Calculated properties

Task: estimate the DFT (r2SCAN) result for interstitial N at the coincidence interface of tetragonal MoSi2(110) with TiN(001) (most stable interstitial site, one solute atom per 1.06 nm², matched at 6:12 surface cells, rotated by 1.7°, TiN strained by 2.7% and -3.8%) (remark: not checked against measurements; an idealized interface, with no sites tried inside the TiN).
Answer: segregation energy relative to an interstitial site in bulk MoSi$_2$ (negative = favourable) -3.94 eV

Task: estimate the DFT (r2SCAN) result for interstitial B at the coincidence interface of tetragonal MoSi2(110) with O-terminated α-quartz SiO2(0001) (most stable interstitial site, one solute atom per 1.59 nm², matched at 9:7 surface cells, rotated by 19°, SiO$_2$ strained by 4.4% and 4%) (remark: not checked against measurements; an idealized interface, with no sites tried inside the SiO2; the partner has distorted).
Answer: segregation energy relative to an interstitial site in bulk MoSi$_2$ (negative = favourable) -2.20 eV

Q: What does DFT (PBEsol) give for S at the asymmetric 60° grain boundary (-9 3 4)/(-5 -1 20) in C11b MoSi2 (lowest arrangement found, 3.32 solute atoms per nm²) (remark: not checked against measurements; the solute changed the boundary's structure; counted from an added atom in the bulk, though it's lower there on a host's site; may not be converged with the cell's size; a lower structure may exist)?
A: The segregation energy from an interstitial site in bulk MoSi2 (negative if bound) (mean per solute atom) is -6.13 eV.